PBEsol predicts that CuScO₂ (copper scandium oxide) (R3̄m, rhombohedral) (lattice parameters set to CuGaO₂ values) has a nearest-neighbor distance averaged over all atoms of 1.842 angstrom and a mean distance d_avg of the 6 nearest atoms from the Sc site of 2.026 angstrom. PBEsol gives ordered Sc₀.₅Ga₀.₅N (P3m1, trigonal) (lattice parameters set to ScInN₂ values) a nearest-neighbor distance averaged over all atoms of 2.071 angstrom and a mean distance d_avg of the 4 nearest atoms from the Ga site of 2.101 angstrom. PBE+D3(BJ) predicts that AlBNP (R3m, rhombohedral) (+4.5% [11̄00]/[0001] shear strain) has a nearest-neighbor distance averaged over all atoms of 1.761 angstrom, a shortest bond length from N to its first coordination sphere of 1.591 angstrom and a distance from N to its farthest first-shell neighbor of 1.591 angstrom. PBEsol predicts that rutile SnO2 (P42/mnm) (-4.5% biaxial strain in the (001) plane, other dimensions held) has a nearest-neighbor distance averaged over all atoms of 1.976 angstrom, a shortest bond length from Sn to its first coordination sphere of 1.976 angstrom and a distance from Sn to its farthest first-shell neighbor of 2.035 angstrom. PBEsol gives antifluorite Li2Te (Fm-3m) (+2.4% uniaxial strain along [111], other dimensions held) a nearest-neighbor distance averaged over all atoms of 2.805 angstrom, a shortest bond length from Te to its first coordination sphere of 2.805 angstrom and a distance from Te to its farthest first-shell neighbor of 2.844 angstrom. PBEsol predicts that CuAu-ordered GaP₀.₅As₀.₅ (P4̄m2, tetragonal) (under biaxial strain of -3% in the (001) plane, other dimensions fixed) has a nearest-neighbor distance averaged over all atoms of 2.339 angstrom, a shortest bond length from As to its first coordination sphere of 2.385 angstrom and a distance from As to its farthest first-shell neighbor of 2.385 angstrom. PBEsol predicts that TiN (titanium nitride) (lattice parameters set to HfN values) has a nearest-neighbor distance averaged over all atoms of 2.251 angstrom and a mean distance d_avg of the 6 nearest atoms from the Ti site of 2.251 angstrom. PBEsol predicts that Ti₃Ta₃Al₂ (R32, rhombohedral) (lattice parameters set to Ti₃W₃Al₂ values) has a nearest-neighbor distance averaged over all atoms of 2.564 angstrom and a mean distance d_avg of the 14 nearest atoms from the Ta site of 2.893 angstrom. PBEsol gives anatase (titanium dioxide) (under biaxial strain of +2% in the (001) plane, other dimensions fixed) a nearest-neighbor distance averaged over all atoms of 1.967 angstrom, a shortest bond length from O to its first coordination sphere of 1.967 angstrom and a distance from O to its farthest first-shell neighbor of 1.984 angstrom. PBEsol predicts that NiAl (nickel monoaluminide) (R3̄m, rhombohedral) (lattice parameters set to AgAl values) has a nearest-neighbor distance averaged over all atoms of 2.492 angstrom and a mean distance d_avg of the 12 nearest atoms from the Ni site of 2.736 angstrom. PBEsol predicts that ScAlN2 (P3m1) (+2.4% biaxial strain in the (0001) plane, other dimensions held) has a nearest-neighbor distance averaged over all atoms of 1.968 angstrom, a shortest bond length from Al to its first coordination sphere of 1.900 angstrom and a distance from Al to its farthest first-shell neighbor of 2.022 angstrom. PBEsol predicts that NiCuAl₂ (R3m, rhombohedral) (lattice parameters set to AgCuAl₂ values) has a nearest-neighbor distance averaged over all atoms of 2.541 angstrom and a mean distance d_avg of the 12 nearest atoms from the Ni site of 2.688 angstrom. PBEsol predicts that SrGaSnH (P3m1, trigonal) (under biaxial strain of +1.6% in the (0001) plane, other dimensions fixed) has a nearest-neighbor distance averaged over all atoms of 2.193 angstrom, a shortest bond length from Ga to its first coordination sphere of 1.734 angstrom and a distance from Ga to its farthest first-shell neighbor of 1.734 angstrom. PBEsol predicts that NbRh3 (Pm-3m) (on the lattice of HfRh3) has a nearest-neighbor distance averaged over all atoms of 2.754 angstrom and a mean distance d_avg of the 12 nearest atoms from the Nb site of 2.754 angstrom. PBEsol gives rock-salt BaTe (Fm-3m) (+1.5% uniaxial strain along [110], other dimensions held) a nearest-neighbor distance averaged over all atoms of 3.474 angstrom, a shortest bond length from Ba to its first coordination sphere of 3.474 angstrom and a distance from Ba to its farthest first-shell neighbor of 3.501 angstrom. PBEsol predicts that Li₂CuGe (F4̄3m, cubic) (lattice parameters set to Li₂AuGe values) has a nearest-neighbor distance averaged over all atoms of 2.661 angstrom and a mean distance d_avg of the 8 nearest atoms from the Cu site of 2.661 angstrom.